Ba₂ScZrO₆ (Fm3̄m) | r²SCAN+rVV10 | density of states within about 0.4 eV of the Fermi level 0.706 states/eV per atom
CrCo4 (C2/m) | r²SCAN+rVV10 (remark: doubtful) | density of states within about 0.4 eV of the Fermi level 1.010 states/eV per atom | spin polarisation near the Fermi level -59.42 % | largest spin moment on one atom 2.538 μB